First-principles data

CdZnSnO4 (Pmma)
functional: r2SCAN meta-GGA
remark: doubtful
orientationally averaged effective hole mass (harmonic average): 3.095 m_0

Cs3In3P2 (No. 166)
functional: PET-MAD-S 1.6 (machine-learned potential)
formation energy: -0.17 eV per atom

Ca4AgSnN2 (No. 38)
functional: PET-OMAD-S (machine-learned potential)
formation energy: -0.76 eV per atom

C16H48Ge4Al2P2 (No. 2)
functional: BLYP+D3(BJ)
remark: doubtful
electron effective mass: 4.61 m_0

NbW5Mo (No. 42), (001) biaxial strain, ε = +2.25%
functional: HSE06 hybrid DFT
computed electronic band gap: 0.00 eV

Al6AsSb5 (No. 25)
functional: r2SCAN meta-GGA
electron effective mass: 0.24 m_0

strontium oxide (No. 194), (11-20) biaxial strain, ε = -1%
functional: r2SCAN meta-GGA
reflectivity R(λ = 589 nm): 10.80 %
refractive index at 589 nm: 1.979
extinction coefficient at 589 nm: 0.000
refractive index at 193 nm: 1.827
extinction coefficient at 193 nm: 1.030
expt.: unstrained SrO (Fm-3m): refractive index = 1.87 (at 589.3 nm, 293 K)

La5Y3Sb8 (R-3m), +1.5% biaxial strain in the (0001) plane
functional: PET-OMAD-S (machine-learned potential)
strain energy: 1.514 meV atom⁻¹
average in-plane stress (σxx + σyy)/2 (tensile > 0): 0.442 GPa

Sc2NO (No. 166)
functional: SevenNet-l3i5 (machine-learned potential)
cell volume per atom: 11.3 Å3/atom

Sn4H8N2S2 (No. 15)
functional: r2SCAN+rVV10+SOC
electron effective mass: 0.66 m_0

ordered Ba2HgAs0.5P1.5 (No. 1), ordered P1 structure with 44% unlike-atom pairs
functional: r2SCAN meta-GGA
cell volume per atom: 31.5 Å3/atom

In4Ga2N3As3 (P3m1)
functional: PET-OMat-S (machine-learned potential)
c44: 27.11 GPa
Poisson's ratio (Hill): 0.342
empirical Vickers hardness estimate: 3.764 GPa
polycrystalline longitudinal sound velocity: 4.226 km s⁻¹
polycrystalline transverse sound velocity: 2.072 km s⁻¹
θD^el: 252.6 K

ordered NbAs0.5P0.5 (No. 8)
functional: r2SCAN meta-GGA
cell volume per atom: 16.7 Å3/atom

Pb2MgSnTe4 (No. 160)
functional: DFT (PBEsol)
computed min. direct gap: 0.469 eV

AgCd (No. 221)
functional: PET-OMat-S (machine-learned potential)
remark: without LO-TO splitting
top zone-centre optical mode: 122 1/cm

In2Sc3AlN6 (Pm)
functional: LAK
cell volume per atom: 11.6 Å3/atom

MnN2S2 (No. 164)
functional: DFT (PBEsol)
maximum local spin moment: 2.868 μB

A15 V3Au (No. 223)
functional: OFR2
computed electronic band gap: 0.00 eV
expt.: band gap = 0 eV (A15, a metal, no gap)

copper germanium selenide (No. 36)
functional: PET-OMat-S (machine-learned potential)
polycrystalline shear modulus in the Voigt-Reuss-Hill approximation: 23.83 GPa
modulus of elasticity (Hill average): 63.09 GPa
Poisson's ratio (Hill): 0.324
polycrystalline longitudinal sound velocity: 4.106 km s⁻¹
polycrystalline transverse sound velocity: 2.097 km s⁻¹
θD^el: 248.5 K
expt.: Cu2GeSe3 (Imm2): transverse speed of sound = 2.41 km/s (298 K, ultrasonic), Debye temperature = 168 K; Cu2GeSe3 (high-temperature cubic, F-43m): longitudinal speed of sound = 4.02 km/s (polycrystal, ultrasonic)

MnIrCoAl (P4/nmm)
functional: r2SCAN meta-GGA
cell volume per atom: 12.9 Å3/atom

Sc5BSn3 (No. 193)
functional: DFT (PBEsol)
computed electronic band gap: 0.00 eV

xenotime-type lutetium phosphate
functional: DD-PBE0
computed min. direct gap: 9.244 eV
median optical excitation energy: 14.89 eV
expt.: band gap = 8.27 eV (approximate value)

WMo2S2Se4 (Cm)
functional: PET-OMAD-S+D3(BJ) (machine-learned potential)
formation energy: -0.80 eV per atom

Nb9AsO25 (No. 85), [110] axis strained uniaxially by +1.5%
functional: HSE06 hybrid DFT
unit-cell parameter c: 3.797 Å
crystallographic density Dx: 4.599 g cm⁻³
mean distance to the closest neighbouring atom: 1.822 Å
min. Nb–1NN distance: 1.767 Å
longest Nb bond length in the first coordination shell: 2.357 Å
mean strain normal to the load axis: -0.347 %